Simulation summary

AsGa, O at the As position complexed with a Ga vacancy defect, charge 0, spin 1, about Cs symmetry, nucleus: As with 3 Ga at 2.44 to 2.46 Å, with the most spin, mean of 2 alike
functional: PBEsol on HSE06 geometries
remark: the isotropic part lacks core polarization; in a test radical the isotropic part was over 25% off the all-electron value
Fermi contact hyperfine constant of ⁷⁵As: 142 MHz
axial component T of the As-75 hyperfine tensor (A∥ = a_iso + 2T): 42.7 MHz